DFT results

r²SCAN+rVV10 with HSE06 band edges gives NdPdBi(110) [F-43m] on a Si(111) [Fd-3m] substrate, fit 2 (remark: 4f levels left out) a valence band lineup (NdPdBi measured from Si) of 0.735 eV and a conduction band lineup (NdPdBi measured from Si) of -0.167 eV.

r²SCAN+rVV10 with HSE06 band edges predicts that BaF2(111) [Fm-3m] on a BaSiO3(001) [P212121] substrate has a valence band lineup (BaF2 measured from BaSiO3) of -1.96 eV and a conduction band lineup (BaF2 measured from BaSiO3) of 0.414 eV.

r²SCAN+rVV10 with HSE06 band edges gives AlInAs2(001) [P-4m2] [zincblende (100)] on a NiO(100) [Fm-3m] substrate a valence band lineup (AlInAs2 measured from NiO) of 1.49 eV and a conduction band lineup (AlInAs2 measured from NiO) of -1.74 eV.

r²SCAN+rVV10 with HSE06 band edges predicts that CaCd2As2(0001) [P-3m1] on a Si(111) [Fd-3m] substrate has a valence band lineup (CaCd2As2 measured from Si) of 0.247 eV and a conduction band lineup (CaCd2As2 measured from Si) of 0.0361 eV.